First-principles data

## P vacancy near the Al2O3/InP(001) (In-terminated) interface, 1.9 Å into the InP from interface 2, the lower cation-terminated (001) face of InP against Al2O3, at a site bonded to 4 In
r²SCAN results
remark: one site in one model; one charge is only metastable; includes a wider rearrangement of the stack; the same calculation in HSE06 missed its lab check
defect transition level (0/-1) above EV of InP: 1.69 eV
defect transition level (0/-3) above EV of InP: 1.53 eV

## P vacancy near the HfO2/InP(001) (In-terminated) interface, IF 1, upper cation-terminated (001) InP face against HfO2, depth 8.0 Å in InP, NN: 4 In
r²SCAN results
remark: one site in one model; one charge is only metastable; not converged with the cell's size; the same calculation in HSE06 missed its lab check
defect transition level (+3/+1) above EV of InP: -0.07 eV
defect transition level (+2/+1) above EV of InP: -0.27 eV